DFT results

Q: What does LC-ωPBE-D3(BJ)/SMD//B3LYP-D4 with no outer waters and a literature proton hydration energy give for the solution-phase equilibrium [CuF(H$_2$O)$_5$]⁺ ⇄ [CuF(OH)(H$_2$O)$_3$] + H⁺ + H$_2$O (solvent: water) (remark: the same calculation in ωB97M-V/SMD missed its lab check; the method's mean absolute error on like measurements is 4.1 log units)?
A: The pKa at 25 °C is 7.0.

Task: estimate the HSE06 on r²SCAN geometries result for an O atom (bonded to 2 In, 1 Ga and 1 Zn; 2.63 Å from the defect) at an O vacancy holding one H (charge +1; as H on metal; the missing O was bonded to 2 In and 2 Zn; nearest metals In at 2.0 Å, Zn at 2.2 Å, In at 2.2 Å, Zn at 2.3 Å and Ga at 3.4 Å) in low-density a-InGaZnO$_4$ (ρ = 5.24 g/cm³) (remark: such values missed their lab check; a learned potential made the glass).
Answer: quadrupole coupling C_Q of ¹⁷O 2.39 MHz

Task: estimate the DFT (r2SCAN) result for an Ga3≡N• dangling bond near the SiO$_2$/GaN(1$\bar{1}$00) interface (0.8 Å into the GaN from interface 1, total charge 0, reaction: N• + H2 → N-H + H) (remark: one path at one site in one model; the products have a lower arrangement; not checked against measurements).
Answer: reverse barrier 0.45 eV and reaction energy (final less initial state) -0.38 eV

Q: What does r²SCAN-D4//ωB97X-D3(BJ) give for the gas-phase dissociative ionization e⁻ + GeHEt → GeH + C2H5⁺ + 2 e⁻ (remark: not checked against measurements)?
A: The thermochemical threshold energy at 0 K is 10.61 eV.

Task: estimate the DFT (r2SCAN) result for an O atom (bonded to 1 In, 1 Ga and 1 Zn; 2.18 Å from the defect) at interstitial H (charge +1; as a hydroxyl; nearest metals Ga at 2.3 Å, Zn at 2.4 Å, Ga at 2.5 Å, Ga at 2.9 Å and In at 3.3 Å) in amorphous phase of In-Ga-Zn-O with 2:1:2 cation stoichiometry (remark: such values missed their lab check; a learned potential made the glass; includes a lasting rearrangement of the glass).
Answer: quadrupole coupling C_Q of ¹⁷O 5.09 MHz and field-gradient asymmetry η 0.59

Task: estimate the DD-RSH-CAM result for zirconium replacing magnesium in tetragonal MgF$_2$.
Answer: distance from the Zr atom to its nearest neighbour, F (charge +2) 2.00 Å, displacement of the Zr atom from the lattice site (charge +2) 0.01 Å, distance from the Zr atom to its nearest neighbour, F (charge +1) 2.05 Å, displacement of the Zr atom from the lattice site (charge +1) 0.01 Å, distance from the Zr atom to its nearest neighbour, F (charge 0) 2.17 Å and displacement of the Zr atom from the lattice site (charge 0) 0.01 Å

Task: estimate the RPBE on r²SCAN geometries result for molybdenum replacing titanium in Ti$_2$AlC (P6$_3$/mmc, hexagonal) (remark: not checked against measurements).
Answer: solution energy (against bulk Mo and bulk Ti) 0.59 eV

Task: estimate the DFT-PBEsol result for the band of the Ge-Si stretch of SiH2 bonded to C and Ge (one mode per cell) at the reacting site after the step SiH3CH3(g) → SiH2CH3* + H* (at neighbouring atoms of two dimers in one row (bare Ge and bare Ge)) on adsorbate-free Si(001)-(2x1) (cell area 2.4 nm²) (remark: the product may have lower forms).
Answer: mean length of the stretching bonds 2.378 Å